Simulation summary

| compound | space group | case | method | remark | result | experiment |
|---|---|---|---|---|---|---|
| HfTi₂Pt₄Sb₄ | Ama2 | - | GGA-PBEsol | doubtful: it relaxed to a cell whose proportions differ from the given one's by over 8% | volume 21.5 Å³/atom | - |
| KAlSiO₄ | I4̄ | - | GGA-PBEsol | - | onset of strong absorption (10 per μm) 6.631 eV; reflectance at 589 nm 5.139 %; refractive index at 589 nm 1.586; extinction coefficient at 589 nm 0.000; refractive index at 193 nm 1.892; extinction coefficient at 193 nm 0.119 | KAlSiO4 (kaliophilite): refractive index = 1.532 (at 589 nm) |
| V₂CoIrSi₂ | P4̄m2 | ε = +2% along [110], all other strain components zero | HSE06 hybrid DFT | - | mean distance to the nearest neighbour 2.392 Å; shortest distance from Co to its first shell of neighbours 2.354 Å; longest distance from Co to its first shell of neighbours 2.374 Å | - |
| TaTiCu | P4/nmm | in the unit cell of HfTiCu | r2SCAN meta-GGA | - | mean distance to the nearest neighbour 2.732 Å; mean distance from the Ta site to its 13 nearest neighbours 2.993 Å | - |
| CrPd12Sn3 | P4/mmm | - | GGA-PBEsol | - | magnetic moment 0.17 μB/atom | - |
| VCrPt₆ | P4/mmm | under biaxial strain of -0.75% in the (001) plane | r2SCAN meta-GGA | - | magnetic moment 0.53 μB/atom | - |
| Zr₂Ir₃CuSi₄ | P4̄m2 | - | PET-OMat-S (machine-learned potential) | - | bulk modulus 185 GPa | - |
| RuCrAs₂ | Pmc2₁ | - | PBEsol+DMFT | - | largest lasting moment of a d shell in the paramagnet 2.096 μB; largest instantaneous moment of a d shell 2.724 μB | - |
| Ce₂N₂Cl₅ | Cmmm | under an applied pressure of 2 GPa | GGA-PBEsol | doubtful | density of states within about 0.2 eV of the Fermi level 0.960 states/eV per atom | - |
| SnReSSe₃ | Pm | - | rVV10 | - | density of states within about 0.2 eV of the Fermi level 0.491 states/eV per atom; spin polarisation near the Fermi level 38.81 %; largest spin moment on one atom 0.802 μB | - |
| gamma-molybdenum monocarbide | - | - | WC | - | density of states within about 0.2 eV of the Fermi level 0.213 states/eV per atom; mean Fermi velocity 5.674 10⁵ m/s | - |
| Fe₃RhNi₈ | C2/m | - | MACE-MPA-0 (machine-learned potential) | - | formation energy -0.08 eV/atom | - |
| ScAgZn₆ | Cmmm | Cmmm site ordering | r2SCAN meta-GGA | - | density of states within about 0.4 eV of the Fermi level 0.398 states/eV per atom; energy relative to the P4/mmm order 43.52 meV/atom | - |
| Ca₃HfTiO₇ | I4mm | under an applied pressure of 8 GPa | SevenNet-l3i5 (machine-learned potential) | - | volume 12.7 Å³/atom | - |
| Ti₄IrRh₃As₄ | P4̄3m | - | rSCAN | - | electron effective mass 0.62 m_e | - |
| SrMg₂Ag | Cmcm | - | r2SCAN meta-GGA | - | volume 27.0 Å³/atom | - |